{"compound": "bare Ge(100) slab with p(2×2) dimer buckling", "system": "surface Ge atom (bonded to 3 Ge, and to Cl of the adsorbate; 0.5 Å below the adsorbate-free surface's top heavy atom) beside the adsorbed product of the step AlCl3 → AlCl2* + Cl*, adsorbate coverage of 0.78 per nm²", "method": "r2SCAN+rVV10", "remark": "the product may have lower forms", "shortest bond length Ge-Ge [Å]": 2.46, "longest bond length Ge-Ge [Å]": 2.52, "bond length Ge-Cl (to the adsorbate) [Å]": 2.19}